DFT results

Calculations on B at the Σ3 (111)[1-10] symmetric tilt grain boundary in fcc Cu (one solute atom per 0.66 nm²) with DFT (r2SCAN) (remark: not checked against measurements) yield a free-surface segregation energy from an interstitial site in bulk Cu (negative if bound) (solute at its most stable site on either fracture surface) of -0.36 eV.

With r²SCAN+rVV10, we obtain for Cu_{In} in cubic ordered In0.75Al0.25As (P-43m, No. 215) (ordered alloy) (remark: the spin is unsure) a unpaired electrons (charge 0) of 2, a unpaired electrons (charge -1) of 1, a unpaired electrons (charge -2) of 0.0, a local moment on the Cu atom (charge 0, in its PAW sphere) of 0.34 μB and a local moment on the Cu atom (charge -1, in its PAW sphere) of 0.24 μB.

With PBEsol (partly with r²SCAN force constants) + T-matrix and Boltzmann transport, we obtain for P on As's site in zinc-blende AlAs (F-43m) (neutral, 1e20 defects/cm³) (remark: the same calculation in r2SCAN missed its lab check) a lattice thermal conductivity at 300 K (with only the defect's mass change) of 52.3 W/(m K) and a lattice thermal conductivity at 300 K (with only the defect's force-constant change) of 67.8 W/(m K).

With transition-state theory on r²SCAN+rVV10, we obtain for the reaction O-H* + HfCl4 → O-HfCl3* + HCl (first ligand exchange) on α-cristobalite SiO2(101) with 2.4 OSiMe3 and 2.4 OH per nm² (1.63 nm² cell) (remark: this method missed its lab check on barriers; the products lie above the transition state) a log10 of the rate constant of crossing the barrier in s⁻¹ (from the adsorbed state, 400 °C) of 8.6.

With DD-PBE0 on HSE06 geometries, we obtain for the Zn_{Si}–Zn_{Si} center in silicon (charge +1, spin 1/2, about C2h symmetry, nucleus: Si with 4 Si at 2.35 to 2.36 Å, 3.79 Å from the atom with the most spin, mean of 4 alike) (remark: probably depends on the cell's size; sensitive to the k-mesh; the isotropic part lacks core polarization) an isotropic ²⁹Si hyperfine coupling a of -3.21 MHz and an axial ²⁹Si hyperfine coupling b (A∥ = a + 2b) of -2.70 MHz.

With ωB97M-V//r²SCAN+rVV10, we obtain for the reaction N-H* + Hf(OiPr)4 → N-Hf(OiPr)3* + iPrOH (Hf(OiPr)4 = tetraisopropoxohafnium) at a full inhibitor layer of acetic acid (bound by AcOH + NH2* → C2H3O2* + NH3; 4.3 per nm²), less one molecule per cell, on a-Si3N4 with 4.3 NH2/nm² and 4.3 NH/nm² (supercell area of 1.16 nm²) (remark: not checked against measurements; its edge-sharing tetrahedra may be unusually reactive; one patch of a glass that a learned potential made; the slab has a lower form) a transition-state energy (relative to the separated reactants) of -0.47 eV, a shift of the transition-state energy by the inhibitor (inhibited less uninhibited surface, each at its best site) of 0.75 eV, a reaction energy (from the separated reactants to the adsorbed products) of -0.96 eV and a reaction energy (from the separated reactants to the separated products) of -0.70 eV.

With DD-r²SCAN, we obtain for Va_{Ga} in monoclinic gallium oxide (on Ga bonded to 4 O at 1.84 Å on average, magnetization 2 μB per cell at charge -1 and 1 μB per cell at charge -2, not the lowest-energy form at charge -2) (remark: one charge is never the lowest (negative U); the host also self-traps holes; such values missed their lab check) an emission width at 0 K (hole capture at charge -2) of 0.58 eV.

With one-shot HSE06 on r²SCAN+rVV10 orbitals and geometries, we obtain for a free-standing (010) film of 6 cation layers cut from monoclinic (P21/c) ZrO2 (with 3 H2O taken up on each face per 27 Å² cell) (remark: this method missed its lab check; some molecules are loosely bound and turn easily; sensitive to the arrangement of H; the k-mesh can miss a band edge) an ionisation energy (from the bulk band edge, mean of both faces) of 6.50 eV.

Calculations on Va_{Re} in orthorhombic Al6Re (Cmcm, No. 63) with LAK + defect scattering theory (remark: not checked against measurements; only the initial slope, as a whole at.% may add far less) yield a residual resistivity in the dilute limit (averaged over directions) of 90.9 μΩ cm per at.%.

Calculations on an O atom (neighbours Zn at 1.94 Å (which has 4 O), In at 2.07 Å (6 O), In at 2.10 Å (6 O)) in melt-quenched amorphous InGaZnO4 (quench rate 3 K/ps) (pristine structure from quench run 3, 1 eV line broadening, absolute energy scale set by the measured peak of ZnO) with LAK with a full core hole on r²SCAN geometries (remark: not checked against measurements; a learned potential made the glass) yield a peak cross-section of the O K-edge absorption (1st of 5 peaks) of 0.94 Mb, a peak cross-section of the O K-edge absorption (2nd of 5 peaks) of 0.83 Mb, a peak cross-section of the O K-edge absorption (3rd of 5 peaks) of 0.64 Mb, a peak cross-section of the O K-edge absorption (4th of 5 peaks) of 0.35 Mb and a peak cross-section of the O K-edge absorption (5th of 5 peaks) of 0.38 Mb.

Calculations on the reaction MoF6 → MoF5* + F* at a full inhibitor layer of acetic acid (bound by AcOH + OH* → C2H3O2* + H2O; 5.4 per nm²), less one molecule per cell, on amorphous Al2O3 with 7.2 OH per 100 Å² of surface (10 Pa gas pressure, 1.11 nm² cell) with transition-state theory on r²SCAN+rVV10 (remark: not checked against measurements; one patch of a glass that a learned potential made; other bonds change too; the product can fall back, so it assumes a further step that takes 1 s; the reference layer relaxed to a lower form; the slab has a lower form; with estimated vibrations) yield a log10 of the net rate per site in s⁻¹, ignoring competing reactions (250 °C) of -20.6, a log10 of the net rate per site in s⁻¹, ignoring competing reactions (400 °C) of -18.9 and a log10 of the net rate per site in s⁻¹, ignoring competing reactions (550 °C) of -17.7.

Calculations on CsCl-type RuAl(110) surface with an annealed, randomly deposited F coverage of 8.0 nm⁻² (configurational average (2 samples), supercell area A = 101 Å²) with LAK + Boltzmann transport (remark: the same calculation in r2SCAN missed its lab check on pure metals) yield a diffuseness 1 - p of electron scattering (share of drift momentum lost, 0 if specular) of 0.751, an added resistivity times thickness per surface of a thick film (averaged over current directions) of 8.22 μΩ cm nm, an added resistivity times thickness per surface of a thick film (current along [001]) of 3.85 μΩ cm nm and an added resistivity times thickness per surface of a thick film (current along [1-10]) of 12.61 μΩ cm nm.